Computed values

Task: estimate the r²SCAN result for a Nb2Zn3Ga3(111) slab (space group Fmmm, orthorhombic).
Answer: surface energy γ 1.19 J m-2

Q: What does r2SCAN+rVV10 give for a CdPdO3(0001) slab (space group R-3, rhombohedral)?
A: The surface energy γ is 0.85 J m-2.

Q: What does r²SCAN give for a zirconium monosilicide(001) slab (space group I41/amd, tetragonal)?
A: The surface energy γ is 2.10 J m-2.

Q: What does r²SCAN give for the (001) surface of Hf3C2N (space group I4/mmm)?
A: The surface energy γ is 1.78 J m-2.

Q: What does r²SCAN give for a Zn2Sb3As(001) slab (space group P41, tetragonal)?
A: The surface energy γ is 0.35 J m-2.

Task: estimate the r²SCAN result for a Ni3Rh8(10-1) slab (space group C2/m, monoclinic).
Answer: surface energy γ 2.54 J m-2

Task: estimate the r2SCAN+rVV10 result for a Sb4TeSe5(301) slab (space group P21/m, monoclinic).
Answer: surface energy γ 0.26 J m-2

Q: What does r2SCAN+rVV10 give for an Y(O2)F(10-13) slab (space group P-6m2, hexagonal) (remark: perhaps lowered by a distortion)?
A: The surface energy γ is 0.05 J m-2.